[r2SCAN+rVV10] P42/nmc ZrO2(001) on Fm-3m GeTe(100): work of separation = 0.518 J/m², shortest distance across = 1.91 Å, interface dipole = -0.398 eV